RhCl(PF₃)₂ + SiH(CH₃)₃ → RhH(PF₃)₂ + SiCl(CH₃)₃ (gas-phase ligand exchange) | PBE0-D3(BJ)//ωB97X-D3(BJ) (remark: not checked against measurements) | ΔrH(298 K): -19.0 kJ/mol
protolysis reaction IrCl(CO)₃(g) + (CH₃)₃CNH₂(g) → Ir((CH₃)₃CNH)(CO)₃(g) + HCl(g) | PW6B95-D3(BJ)//ωB97X-D3(BJ) (remark: the same calculation in ωB97M-V missed its lab check on transition metals' reaction enthalpies) | ΔrH(298 K): 94.6 kJ/mol
the gas-phase ligand exchange Ta(CH3)2Cl3 + Al(CH3)3 → Ta(CH3)3Cl2 + Al(CH3)2Cl | PBE0-D3(BJ)//ωB97X-D3(BJ) (remark: not checked against measurements) | ΔrH(298 K): -17.9 kJ/mol
the gas-phase protolysis BCl3 + CH3CH2OH → BCl2OCH2CH3 + HCl | r²SCAN-D4//ωB97X-D3(BJ) | ΔrH(298 K): -68.0 kJ/mol
the gas-phase protolysis SiH3N(CH3)2 + HBr → SiH2BrN(CH3)2 + H2 | ωB97M-V//ωB97X-D3(BJ) | ΔrH(298 K): -98.1 kJ/mol | ΔGr at 1 bar and 100 °C: -86.0 kJ/mol | ΔGr at 1 bar and 200 °C: -82.6 kJ/mol | ΔGr at 1 bar and 300 °C: -79.4 kJ/mol | ΔGr at 1 bar and 400 °C: -76.3 kJ/mol
vapor-phase conversion of MoI₄ and SiCl₃ into MoI₃ and SiCl₃I by an abstraction mechanism | CCSD(T)//ωB97X-D3(BJ) (remark: the same calculation in ωB97M-V missed its lab check on transition metals' reaction enthalpies) | ΔrH(298 K): -83.1 kJ/mol
bimolecular gas-phase abstraction step Cl + Ta(CH₃)₃Cl₂ → Ta(CH₂)(CH₃)₂Cl₂ + HCl | PW6B95-D3(BJ)//ωB97X-D3(BJ) (remark: the same calculation in ωB97M-V missed its lab check on transition metals' reaction enthalpies) | ΔrH(298 K): -27.5 kJ/mol
gas-phase abstraction Al(CH3CH(CH3)O)(CH3)2 + Cl → Al(CH3CH(CH3)O)(CH2)(CH3) + HCl | CCSD(T)//ωB97X-D3(BJ) | ΔrH(298 K): -15.7 kJ/mol
WF₆ + Ga(CH₃)₃ → W(CH₃)F₅ + Ga(CH₃)₂F (gas-phase ligand exchange) | PW6B95-D3(BJ)//ωB97X-D3(BJ) (remark: not checked against measurements) | ΔrH(298 K): 37.4 kJ/mol
protolytic elimination of C₂H₆ from ZnH(C₂H₅) + H₂ to form ZnH₂ in the gas phase | r²SCAN-D4//ωB97X-D3(BJ) | ΔrH(298 K): -37.0 kJ/mol
gas-phase reaction RhF4 → RhF3 + F | CCSD(T)//PBE0-D3(BJ) (remark: not checked against measurements; a large T1 diagnostic; the program warned about an electronic state) | ΔrH(298 K): 257.3 kJ/mol
the gas-phase protolysis WH2Cl3 + H2 → WH3Cl2 + HCl | CCSD(T)//ωB97X-D3(BJ) (remark: the same calculation in ωB97M-V missed its lab check on transition metals' reaction enthalpies; a structure keeps a stray imaginary mode; strong spin-orbit coupling is left out) | ΔrH(298 K): 92.6 kJ/mol
the gas-phase protolysis ScClF2 + HF → ScF3 + HCl | CCSD(T)//ωB97X-D3(BJ) (remark: the same calculation in ωB97M-V missed its lab check on transition metals' reaction enthalpies) | ΔrH(298 K): -11.3 kJ/mol
gas-phase reaction of RhCl(CO) with HBr giving the oxidative-addition product RhHBrCl(CO) | PBE0-D3(BJ)//ωB97X-D3(BJ) (remark: the same calculation in ωB97M-V missed its lab check on transition metals' reaction enthalpies) | ΔrH(298 K): -115.7 kJ/mol
protolytic elimination of CH₄ from SiCl(CH₃)(OCH₃)₂ + CH₃OH to form SiCl(OCH₃)₃ in the gas phase | ωB97M-V//ωB97X-D3(BJ) | ΔrH(298 K): -110.1 kJ/mol | ΔGr at 1 bar and 100 °C: -96.0 kJ/mol | ΔGr at 1 bar and 200 °C: -91.5 kJ/mol | ΔGr at 1 bar and 300 °C: -86.8 kJ/mol | ΔGr at 1 bar and 400 °C: -82.0 kJ/mol
gas-phase protolysis Ir(EtCp)(CO)2 + CH3OH → Ir(CH3O)(CO)2 + EtCpH, EtCpH: 1-ethylcyclopentadiene | PBE0-D3(BJ)//ωB97X-D3(BJ) (remark: the same calculation in ωB97M-V missed its lab check on transition metals' reaction enthalpies) | ΔrH(298 K): 159.2 kJ/mol